Computed values

Task: estimate the HISS result for the (v(Ga)–Sn(Ga)) defect complex in gallium nitride (N↑ − N↓ equivalent to 3 μB at q = +1 and 2 μB at q = 0) (remark: the spin is unsure; such barriers missed their lab check, and real ones can be far lower).
Answer: Marcus capture barrier (electron capture at charge +1) 1.32 eV and Marcus capture barrier (hole capture at charge 0) 0.12 eV

Task: estimate the HISS result for the (v(O)–La(Hf)) defect complex in baddeleyite-type hafnia (O sublattice position coordinated by 3 Hf atoms, mean separation 2.08 Å, total spin magnetization 1 μB (charge state +2), 0 μB (charge state +1)) (remark: the host also self-traps holes; from an extrapolated curve; such barriers missed their lab check, and real ones can be far lower).
Answer: Marcus capture barrier (hole capture at charge +1) 0.12 eV

Task: estimate the r2SCAN meta-GGA result for the (v(C)–Ga(Si)) defect complex in 4H-silicon carbide in No. 186 (at the h site of Si and the k site of C, spin moment 0 μB in charge state +1 and 1 μB in charge state 0) (remark: such barriers missed their lab check, and real ones can be far lower).
Answer: Marcus capture barrier (electron capture at charge +1) 0.14 eV, classical capture barrier from the configuration-coordinate curves (hole capture at charge 0) 0.88 eV and Marcus capture barrier (hole capture at charge 0) 0.79 eV

Q: What does DD-r2SCAN give for a C(O) center in alpha-quartz silica in No. 154 (total magnetic moment 1 μB for q = +1 and 2 μB for q = 0, metastable configuration at q = 0) (remark: one charge is never the lowest (negative U); one vibration describes it poorly; other motions may carry the capture; the carrier changes its orbital on the way; such barriers missed their lab check, and real ones can be far lower)?
A: The Marcus capture barrier (hole capture at charge 0) is 1.05 eV.